Formula  Space group  System  Functional  Remark  Result
titanium chromium silicide (Ti3Cr2Si3)  P6_3/mcm, no. 193  -  DFT (LDA)  doubtful: the average over energy may be far from the value at the Fermi level itself, and can even change the other way  N(E) within ~0.4 eV of EF 0.805 states/eV per atom
Ca2GaAl2 intermetallic  C2/m, no. 12  (010) surface plane, slab thickness = 6.7 Å  DFT (PBEsol)  -  surface energy γ 0.95 J m⁻²
(100)-oriented Gd2S3-type scandium(III) oxide surface  -  slab thickness = 11.2 Å  hybrid DFT (HSE06)  -  ionization potential (IP) 7.57 eV
KSrBi intermetallic  P6_3/mmc, no. 194  -  DFT (PBEsol)  -  V/N 36.0 Å^3/atom
zirconium tantalum aluminum carbide (ZrTa2AlC4)  P1, no. 1  -  DFT (PBEsol)  -  ΔHf -0.47 eV/atom
SrMgPdAg  R3m  -  MS-B86bl  -  N(E) within ~0.4 eV of EF 0.381 states/eV per atom
gold gallium selenide (AuGaSe2)  P4_2/m, no. 84  -  DFT (LDA)  -  computed lowest direct bandgap 2.716 eV
SrMg5In2 intermetallic  Immm, no. 71  -  DFT (r2SCAN)  -  unit-cell parameter a 4.593 angstrom; lattice constant b 8.519 angstrom; cell length c 10.91 angstrom; density 3.414 g/cc; average nearest-neighbor distance ⟨dNN⟩ 2.949 angstrom; shortest interatomic distance d_min 2.866 angstrom
RuCoGa2  Fm-3m  (110) surface, 4.1 Å film  r²SCAN+rVV10  -  WF 4.59 eV
ordered MoS0.5Se0.5Te  Pm, no. 6  neutral interstitial Cu, supercell size: 36 atoms, reference: pure elements  hybrid DFT (HSE06)  doubtful: it includes the strain energy of another functional's geometry  formation energy E_f 1.23 eV
TiNb2Al9 intermetallic  Fmmm, no. 69  Zn substituting for Al (site 4 of 4), 1 of 27 replaced  HISS  -  N(E) within ~0.4 eV of EF 0.238 states/eV per atom
TaRh2  Cmcm  (001) surface, 5.8 Å film  DFT (PBEsol)  -  N(E) within ~0.2 eV of EF 0.903 states/eV per atom
Sc2AuGa3 intermetallic  P3m1, no. 156  -  DFT (PBEsol)  -  bulk modulus 98 GPa
TaNb2Mn3 intermetallic  P4/mmm, no. 123  -  PET-OMat-S (machine-learned potential)  -  wavenumber of the lowest-lying optical phonon at the Brillouin zone centre (negative if imaginary) 85.29 cm^-1
MgIr2In intermetallic  Fm-3m, no. 225  (110) surface plane, slab thickness = 8.9 Å  DFT (r2SCAN)  -  average nearest-neighbor distance ⟨dNN⟩ 2.682 angstrom; slab thickness between the outermost nuclei 7.270 angstrom; shortest interatomic distance d_min 2.616 angstrom
ordered In0.5Ga0.5Se0.875Te0.125  Pm, no. 6  Pb substituting for In (site 1 of 4), 1 of 8 replaced  r²SCAN0  -  computed largest gap near EF 0.340 eV; computed energy gap between occupied and unoccupied states 0.000 eV
(11-20)-oriented ordered In0.5Ga1.5NSb surface  R3m, no. 160  slab thickness = 5.7 Å  PET-MAD-S 1.6 (machine-learned potential)  -  surface energy γ 0.31 J m⁻²
indium gallium phosphide (InGa6P7)  P1, no. 1  neutral vacant P site (site 3 of 4), supercell size: 28 atoms, reference: pure elements  hybrid DFT (HSE06)  doubtful: it includes the strain energy of another functional's geometry  formation energy E_f 4.08 eV
ordered BaGaAlSe2.5S1.5  P1, no. 1  -  PET-OMAD-S+D3(BJ) (machine-learned potential)  -  arithmetic mean of the Voigt and Reuss shear moduli 17.93 GPa; VRH Young's modulus 45.83 GPa; highest zone-center phonon frequency of the computed cell 443.1 cm^-1; mixing enthalpy with respect to P4/nbm BaGaAlS4 and P4/nbm BaGaAlSe4 4.869 meV per atom; VRH Poisson's ratio 0.278; polycrystalline longitudinal sound velocity 3.619 km s⁻¹
Ta4Al5 intermetallic  I4/mmm, no. 139  -  DFT (r2SCAN)  -  unit-cell parameter a 8.823 angstrom; cell length c 3.776 angstrom; density 9.703 g/cc; average nearest-neighbor distance ⟨dNN⟩ 2.752 angstrom; shortest interatomic distance d_min 2.738 angstrom
BaSrGeSe4  P21/m  As substituting for Se (site 2 of 3), 1 in 16  DFT (r2SCAN)  -  computed largest gap near EF 1.324 eV; computed energy gap between occupied and unoccupied states 0.341 eV
ordered In0.5Ga0.5Se0.75Te0.25  Pm, no. 6  -  MACE-MPA-0+D3(BJ) (machine-learned potential)  -  arithmetic mean of the Voigt and Reuss shear moduli 16.52 GPa; VRH Young's modulus 41.35 GPa; VRH Poisson's ratio 0.252
lead cadmium sulfide (Pb2CdS3)  P-3m1, no. 164  neutral vacant Pb site, periodic cell with 24 atoms  hybrid DFT (HSE06)  doubtful: the k-points may have missed a band edge, or a crossing of bands  computed energy gap between occupied and unoccupied states 0.428 eV
cubic zinc(II) sulfide  -  Re substituting for Zn, 1 of 16 replaced  DFT (r2SCAN)  -  unit-cell parameter a 5.388 angstrom; ⟨dNN⟩ (dopant site, 4-fold coordination) 2.312 angstrom; relative variation of the volume per atom 0.181 %
Sn2S3Se  C2  Sb substituting for S (site 2 of 2), 1 in 18  hybrid DFT (HSE06)  -  computed largest gap near EF 1.615 eV; computed energy gap between occupied and unoccupied states 1.615 eV; net spin magnetization integrated over the cell 1 Bohr magnetons; maximum local spin moment 0.551 Bohr magnetons
F3H5Lu8O8  R3m, no. 160  -  hybrid DFT (HSE06)  -  computed energy band gap 5.13 eV
Zr2HfSiO8  I-4  -  MACE-MPA-0 (machine-learned potential)  -  ΔHf -3.40 eV/atom
(010)-oriented BiLaO2Se surface  P2_1/m, no. 11  slab thickness = 4.1 Å  DFT (r2SCAN)  -  electron affinity 1.97 eV
zirconium tin selenide (ZrSn3Se8)  P-1, no. 2  Cr substituting for Sn (site 1 of 2), 1 of 6 replaced  hybrid DFT (HSE06)  doubtful: the moment doesn't fit the electron count, so bands are partly filled on this k-mesh  computed energy gap between occupied and unoccupied states 0.000 eV; net spin magnetization integrated over the cell 2.5 Bohr magnetons; maximum local spin moment 3.125 Bohr magnetons
calcium aluminum fluoride (CaAlF6)  Fm-3m, no. 225  neutral vacant F site, periodic cell with 32 atoms  DFT (r2SCAN)  -  maximum atomic displacement in the host lattice 0.246 angstrom
YRh2Ga2  P4/nmm  (100) surface, 8.4 Å film  hybrid DFT (HSE06)  doubtful: it includes the strain energy of another functional's geometry  surface energy γ 1.46 J m⁻²
lanthanum scandium oxide (LaSc3O6)  R3, no. 146  Zr substituting for La, 1 of 4 replaced  DFT (r2SCAN)  -  net spin magnetization integrated over the cell 1 Bohr magnetons; maximum local spin moment 0.302 Bohr magnetons